Simulation summary

* hexagonal ZrNiCu (space group P6̄2m), uniaxial strain ε = +0.75% along [11̄00]: DFT-PBE unit-cell edge length a 6.801 Å, c lattice constant 3.417 Å, theoretical density 7.801 g/cm3, average nearest-neighbor distance 2.549 Å, minimum first-shell distance around Zr 2.682 Å, maximum first-shell bond length around zirconium 2.936 Å